compound & space group & functional & result \\
\hline
Rb$_{2}$VBr$_{4}$Cl$_{2}$ & I4/mmm & HSE06 & theoretical minimum direct band gap 1.75 eV \\
YPt$_{2}$Sn$_{2}$ & P4/nmm & r²SCAN & D(E$_{F}$) 0.49 per eV per atom \\
Na$_{3}$Y$_{3}$ThTe$_{8}$ & R$\bar{3}$m & r2SCAN+rVV10 & convex hull distance ΔE$_{hull}$ 19 meV/atom; E$_{coh}$ per atom 4.38 eV/atom; crystallographic density D$_{x}$ 5.29 g/cm3; formation energy E$_{f}$ calculated with spin–orbit coupling (SOC) -1.522 eV/atom \\
Ba$_{5}$Al$_{2}$As$_{6}$ & Pbam & r2SCAN+rVV10 & cell volume per atom 30.7 Å^3/atom \\
Ba$_{2}$RhAgIn$_{6}$ & P$\bar{3}$m1 & r²SCAN & width of the hyperbolic region 0.00 eV; average interband dielectric loss factor ε″ over the 800–2500 nm band 35 \\
KEu(SO$_{4}$)$_{2}$·H$_{2}$O & P2$_{1}$/c & r²SCAN & bulk-to-shear modulus ratio 1.91; speed of sound (longitudinal) 3.86 km/s; transverse acoustic velocity 2.14 km/s; mean sound speed 2.39 km/s; Θ$_{D}$ 305 K; κ$_{L}$,min 0.83 W/(m·K) \\
LaRh$_{2}$GaSi & I4mm & r²SCAN & Ga 4s electron count per atom (filled states) 1.2; barycentre of the filled part of the Ga 4s band referenced to the Fermi energy -6.83 eV; Ga 4p electron count per atom (filled states) 2.1; barycentre of the filled part of the Ga 4p band referenced to the Fermi energy -2.87 eV; Si 3p electron count per atom (filled states) 2.7; barycentre of the filled part of the Si 3p band referenced to the Fermi energy -3.56 eV \\
Ca$_{2}$ZrNbN$_{4}$ & P2/m & r²SCAN & principal EFG component V$_{zz}$ at the Zr site 1.93 ×10²¹ V/m²; Zr quadrupolar asymmetry parameter η$_{Q}$ 0.32; absolute value of the nuclear quadrupole coupling constant of zirconium 8.22 MHz; highest Zr NQR frequency 2.42 MHz; principal EFG component V$_{zz}$ at the Nb site -2.60 ×10²¹ V/m²; Nb quadrupolar asymmetry parameter η$_{Q}$ 0.80 \\
KZnPuSe$_{3}$ & Cmcm & r2SCAN+rVV10 & cell volume per atom 27.8 Å^3/atom \\
Ti$_{5}$IrGa$_{2}$ & I4/mmm & r²SCAN & shear modulus 68.8 GPa; E-modulus 179 GPa; Poisson's ratio 0.30; crystallographic density D$_{x}$ 7.66 g/cm3; incompressibility K 149 GPa; universal anisotropy index A^U 0.55 \\
Cs$_{2}$RbInBi$_{2}$ & Ibam & r2SCAN+rVV10 & cell volume per atom 46.1 Å^3/atom \\
Cu$_{2}$NiSiSe$_{4}$ & Fmm2 & r²SCAN & average QTAIM atomic volume of Cu 14.7 Å^3; average QTAIM atomic volume of Ni 14.6 Å^3; average QTAIM atomic volume of Si 9.5 Å^3; average QTAIM atomic volume of Se 27.7 Å^3 \\
MgZr$_{2}$Ni$_{9}$ & P4/mmm & r²SCAN & real part of the dielectric constant at a wavelength of 633 nm -6.5; ε″(633 nm) 39 \\
AgPaVS$_{4}$ & Imma & r²SCAN & average net Bader charge per Ag atom 0.47 e; average net Bader charge per Pa atom 2.31 e; average net Bader charge per V atom 1.38 e; average net Bader charge per S atom -1.04 e \\
La$_{5}$AuSe$_{4}$ & Immm & r2SCAN+rVV10 & ΔH$_{f}$ -1.97 eV/atom \\
ZnIr$_{3}$RhB$_{3}$ & Pmmm, #47 & r²SCAN & R at λ = 450 nm 44 %; R at λ = 550 nm 43 %; R at λ = 633 nm 45 %; R at λ = 650 nm 45 % \\